First-principles data

Q: What does DFT-r2SCAN give for LaIr3Cu2 (P6/mmm)?
A: The formation enthalpy is -0.37 eV/atom.

Task: estimate the PET-OMAD-S (machine-learned potential) result for In4SSe (No. 12) (biaxially strained by -1% in the (001) plane).
Answer: atomic volume 25.4 Å3/atom